At the r2SCAN+rVV10 shifted to the HSE06 gap level, triclinic C14H14N2O3 in P-1, No. 2 shows an Abbe value of 10. At the r2SCAN+rVV10 shifted to the HSE06 gap level, monoclinic KBr2Cl in Cm, No. 8 shows an Abbe value of 12. According to r2SCAN+rVV10 shifted to the HSE06 gap, C12H13BF2O4 in P-1 has an Abbe value of 9.8. At the r2SCAN+rVV10 shifted to the HSE06 gap level, O2F in Cm shows an Abbe value of 18.